DFT results

* Ba2SeCl2 (P-3m1): r2SCAN+rVV10 electric field gradient (EFG) Vzz at chlorine nuclei 0.198 ×10²¹ V/m², EFG asymmetry parameter η at the Cl site 0.00, Cl quadrupolar coupling constant CQ (absolute value) 0.392 MHz, highest Cl NQR frequency 0.196 MHz
* AgSiF5 (C2/c, no. 15): r²SCAN ΔEf -2.75 eV atom⁻¹
* CsBaHg4 (P6/mmm, no. 191): r²SCAN λ_dip (reflectance) 460 nm, R at the reflectance dip 34 %
* La2AgBi (P4/mmm, no. 123): r2SCAN+rVV10 average volume of lanthanum atoms by Bader partitioning 25.6 Å3, average volume of silver atoms by Bader partitioning 30.1 Å3, average volume of bismuth atoms by Bader partitioning 38.0 Å3
* Mn3Al5 (I4/mmm): r²SCAN B0 98 GPa
* Rb2Pt(SeO3)2 (C2/m, no. 12): r2SCAN+rVV10 cell volume per atom 18.3 Å^3/atom
* YAu2Si (Cmcm, no. 63): r²SCAN average volume of yttrium atoms by Bader partitioning 14.8 Å3, average volume of gold atoms by Bader partitioning 23.0 Å3, average volume of silicon atoms by Bader partitioning 15.3 Å3
* Cs2YbMgBi2 (P-4m2): r2SCAN+rVV10 ΔEf -0.75 eV atom⁻¹
* In3SnS6 (P21/m): r2SCAN+rVV10 calculated SOC-corrected band gap 0.00 eV
* Mg4Pt5Al (P4/mmm, no. 123): r²SCAN elastic modulus c11 229 GPa, elastic modulus c12 94.2 GPa, elastic modulus c13 121 GPa, elastic modulus c33 182 GPa, elastic modulus c44 85.0 GPa, elastic modulus c66 66.4 GPa
* Ba2Pt4AgBi3 (P-4m2, no. 115): r2SCAN+rVV10 CIELAB lightness 77, a* value -2, CIELAB b* 9, C* 10
* K4LaY3Te8 (R-3m): r2SCAN+rVV10 minimum yttrium–tellurium bond distance d_min 3.11 Å, minimum lanthanum–tellurium bond distance d_min 3.20 Å, minimum potassium–tellurium bond distance d_min 3.43 Å
* Sc4MgRh5 (P4/mmm, no. 123): r²SCAN ρ × λ (worst axis) 20.7 ×10⁻¹⁶ Ω m²
* ScHf4Fe5 (P4/mmm): r²SCAN DOS at EF with SOC 0.23 per eV per atom, cohesive energy including spin-orbit coupling 5.20 eV atom⁻¹
* LaCe3Y2N6 (C2/m, no. 12): r²SCAN plasma energy ħω_p 1.94 eV, √⟨v_F²⟩ 2.00 ×10⁵ m/s, λ × ρ0 30.8 ×10⁻¹⁶ Ω m², lowest plasma frequency ωp 1.67 eV, Drude plasma energy (maximum over directions) 2.09 eV, figure of merit ρλ along the optimal transport axis 26.0 ×10⁻¹⁶ Ω m²
* MgSn2 (Fddd, no. 70): r²SCAN free-carrier plasma energy without interband screening 7.12 eV, smallest principal value of unscreened ħω_p 6.16 eV, energy of the lowest plasmon mode 13.20 eV, plasmonic quality factor −ε1/ε2 at 633 nm 0.89, solar-weighted absorptance of an optically thick sample 18 %, luminous transmittance T_lum for a 10 nm thin film 10 %
* rock salt ThC (Fm-3m, no. 225): r²SCAN plasma energy ħω_p 3.40 eV, √⟨v_F²⟩ 4.71 ×10⁵ m/s, λ × ρ0 20.5 ×10⁻¹⁶ Ω m²
* SrAg2FeF8 (P2/m, no. 10): r2SCAN+U energy offset ΔE to the next same-spin valence band 0.17 eV
* Ba8As5Te (I-4, no. 82): r2SCAN+rVV10 (remark: metallic, and in good metals electrons carry most of the heat) Pugh ratio (K/G) 1.90, vl 3.30 km s⁻¹, shear wave velocity 1.83 km s⁻¹, average elastic wave velocity vm 2.04 km s⁻¹, T_Debye 185 K, minimum lattice thermal conductivity 0.36 W m-1 K-1
* K2U3O8(IO3)4 (P-1): r²SCAN Pugh ratio (K/G) 1.44, vl 3.00 km s⁻¹, shear wave velocity 1.81 km s⁻¹, average elastic wave velocity vm 2.00 km s⁻¹, T_Debye 232 K, minimum lattice thermal conductivity 0.56 W m-1 K-1
* Y2CuGe6 (Amm2, no. 38): r²SCAN real part of the dielectric constant at a wavelength of 633 nm -5.8, Im(ε) at 633 nm 24
* Sc6CuSn2 (P-62m, no. 189): r²SCAN cell volume per atom 22.4 Å^3/atom
* Ba6Ag2Zn (Fmmm, no. 69): r2SCAN+rVV10 ρ × λ (worst axis) 25.7 ×10⁻¹⁶ Ω m²
* YScCTe (P63mc, no. 186): r²SCAN density of states at the Fermi energy 0.14 per eV per atom
* Ba2Cu3As4 (Ibam): r²SCAN number of electrons in occupied 4p states per As atom 4.2, barycentre of the filled part of the As 4p band referenced to the Fermi energy -3.14 eV
* In7Br9 (Pa-3, no. 205): r2SCAN+rVV10 shifted to the HSE06 gap static refractive index n(0) 2.41, optical permittivity ε_opt 5.83, real part of the complex refractive index at 589 nm 2.66, threshold energy for direct absorption of 1 per micrometer 2.43 eV, calculated offset of the absorption onset above the band gap 0.40 eV, threshold energy for direct absorption of 10 per micrometer 2.75 eV
* Ra2BiCmO6 (C2/m, no. 12): r²SCAN net magnetic moment 0.00 μB per formula unit
* Rb2LaDyS4 (P2/m, no. 10): r2SCAN+rVV10 cell volume per atom 28.6 Å^3/atom
* Hf2Co3Al (P63/mmc, no. 194): r²SCAN cell volume per atom 13.9 Å^3/atom
* Fe6CoGe (R-3m, no. 166): r²SCAN absorption cross section per unit volume of a small sphere in water from 400 to 700 nm 16 μm²/μm³, absorption cross section per unit volume of a small sphere in water from 700 to 1350 nm 5.0 μm²/μm³
* Ba2Pd4GaSn (P-3m1, no. 164): r²SCAN number of electrons in occupied 5p states per Ba atom 6.0, barycentre of the filled part of the Ba 5p band referenced to the Fermi energy -13.88 eV, number of electrons in occupied 4d states per Pd atom 9.5, barycentre of the filled part of the Pd 4d band referenced to the Fermi energy -3.00 eV, number of electrons in occupied 4s states per Ga atom 1.4, barycentre of the filled part of the Ga 4s band referenced to the Fermi energy -6.47 eV
* Y4CoCu3 (P4/mmm, no. 123): r2SCAN with spin–orbit coupling spin contribution to the magnetization 0.06 T